isolated HfO2(101) slab of 6 cation layers cleaved from the bulk polar orthorhombic Pmn21 phase, indexed with a = 3.4 Å, b = 5.1 Å, c = 3.8 Å, 1 × (adsorbed F⁻ on the P+ face, F_O on the P− face) per 26 Å² cell
functional: one-shot HSE06 on r2SCAN+rVV10 orbitals and geometries
remark: not checked against measurements; it may have no barrier to the lower form; only metastable; the k-mesh can miss a band edge
ionization potential E_vac − E_VBM at the positively polarized surface: 7.71 eV
ionisation energy I of the surface with negative bound charge: 7.69 eV
EA of the positively polarized surface: 2.79 eV
P− surface electron affinity: 2.76 eV
calculated E_gap (counting any surface states): 4.92 eV